beta-antimony tetroxide in C2/c, no. 15; DFT-PBEsol (remark: without LO-TO splitting); highest phonon wavenumber at q = 0 (without LO–TO splitting) 756 1/cm
Fe2 Ti1 V1 in P4/mmm, no. 123; DFT-PBE (remark: doubtful: it includes the strain energy of another functional's geometry); heat of formation -0.2 eV atom⁻¹
Al2 Cu1 Ni3 in P6̄m2, no. 187; AM05; V/N 12 Å3/atom
O6 Pb2 Ti1 Zr1 in P4/mmm, no. 123; SevenNet-l3i5 (machine-learned potential); heat of formation -2.3 eV atom⁻¹
CaRuO3 in I4/mcm; DFT-r2SCAN; N(E) within ~0.2 eV of EF 0.308 states/eV per atom; spin polarisation near the Fermi level -96.83 %; maximum local spin moment 1.465 Bohr magnetons
Cd1 Pb1 S2 in P3m1, no. 156, external pressure of 1.5 GPa; DFT-HSE06; calculated band gap 1.8 eV
Cu12 Sb1 Sn3 in Pmm2, no. 25, biaxial ε∥ = +0.75%, (001) plane; DFT-PBE (remark: doubtful); strain energy per atom 0.870 meV per atom
Au7 Fe1 in Fm3̄m, no. 225; DFT-PBEsol (remark: not the ground state); magnetic moment 0.4 Bohr magnetons per atom
Hg1 Ni1 O7 P2 in C2/c, no. 15; DFT-r2SCAN; maximum local spin moment 1.730 Bohr magnetons
beta-tin nitride in P6₃/m, no. 176; DFT-r2SCAN; calculated Eg (direct) 0.528 eV; vs lab value: Sn3N4 (γ, spinel, Fd-3m): band gap = 1.55 eV
dicobalt phosphide in Fm3̄m, no. 225; DFT-r2SCAN; calculated band gap 0.0 eV
Co3 La2 in Cmce, no. 64, [001] axis strained uniaxially by +0.8%; DFT-PBEsol; longest Co bond length in the first coordination shell 2.415 Å; average transverse strain -0.359 %